DFT results

Crystal  Space group  Case  Functional  Result
CuMo  P4/mmm  cell parameters taken from MoIr  DFT (PBEsol)  mean density of states in a window of roughly ±0.2 eV centred on EF 0.883 states/eV per atom; mean carrier speed at the Fermi energy 4.621 10⁵ m/s
ZnCu2Mg3Si2  P3m1  cell parameters taken from Mg3Ir2ZnSi2  HISS+SOC  mean density of states in a window of roughly ±0.2 eV centred on EF 0.248 states/eV per atom
C15 Co2Zr  Fd-3m  uniaxial strain ∥ [001]: -1.6%  MS2  mean density of states in a window of roughly ±0.2 eV centred on EF 1.238 states/eV per atom; ΔE vs. the undeformed cell 2.338 meV per atom; uniaxial stress (+ tensile, − compressive) -3.484 GPa
IrW  P4/mmm  -  LAK  mean density of states in a window of roughly ±0.2 eV centred on EF 0.396 states/eV per atom; mean carrier speed at the Fermi energy 8.190 10⁵ m/s